Compound, Symmetry, System, Functional, Remark, Surface formation energy [J/m2]
Ag4BaSb2 (001), P4_2/mnm, 11.2-Å-thick slab, PET-OMAD-S (machine-learned potential), -, 0.65
CuSbTe (010), Pnma, 8.6-Å-thick slab, LDA, doubtful: it includes the strain energy of another functional's geometry, 0.51
Zn2KCsAs2 (11-20), P-3m1, 6.3-Å-thick slab, PBEsol, -, 0.45
InAgIrMg (110), F-43m, 4.6-Å-thick slab, PBEsol, -, 1.10
tetragonal scheelite VBiO4 (101), -, 4.7-Å-thick slab, PET-OMAD-S (machine-learned potential), -, 0.32
PdLa3 (110), Cmcm, 3.7-Å-thick slab, r2SCAN, -, 0.90
Al2NiNb (110), P4/mmm, 4.0-Å-thick slab, PET-OMat-S (machine-learned potential), -, 1.65
Al3In2Sb5 (010), Imm2, 11.1-Å-thick slab, r2SCAN, -, 0.48
AgMgBa (100), I4/mmm, 7.1-Å-thick slab, PBEsol+D3(BJ), doubtful: it includes the strain energy of another functional's geometry, 0.79
BeZn4S5, R3m, "(11-20) surface, 3.7 Å film", GAM, doubtful: it includes the strain energy of another functional's geometry, 0.24
Y6BSe3S2, C2/m, "(010) surface, 5.9 Å film", rev-vdW-DF2, doubtful: it includes the strain energy of another functional's geometry, 1.14
Al2GaPSb2 (010), Cm, 4.2-Å-thick slab, PET-OMAD-S+D3(BJ) (machine-learned potential), -, 0.81